Crystal & Symmetry & Theory & Remark & Result \\
\hline
CoPdO4 & P21/c & r2SCAN+U & - & principal component of the electric field gradient at the cobalt site -5.23 ×10²¹ V/m²; asymmetry parameter η of the Co EFG tensor 0.08; Co NQCC (absolute value) 53.1 MHz; highest nuclear quadrupole resonance frequency of cobalt 11.4 MHz \\
K$_{3}$Si(NO$_{3}$)F$_{6}$ & P6$_{3}$/mmc & r2SCAN & - & mean atoms-in-molecules (AIM) basin volume for K 18.6 Å³; mean atoms-in-molecules (AIM) basin volume for Si 2.3 Å³; mean atoms-in-molecules (AIM) basin volume for N 5.7 Å³; mean atoms-in-molecules (AIM) basin volume for O 15.1 Å³; mean atoms-in-molecules (AIM) basin volume for F 14.0 Å³ \\
Zr3Mn & Cmcm & r2SCAN & With all its spins parallel, the crystal lies 7.5 meV per spin above this order in r2SCAN, which is far less than in the model. So its spins don't follow the model, and none of these values can be relied on & average spin moment per Mn atom including induced moments 2.66 μ_B \\
CaBiO2I & Cmcm & r2SCAN & - & closest Bi–O contact distance 2.23 Å; closest Ca–O contact distance 2.33 Å; closest Ca–I contact distance 3.57 Å \\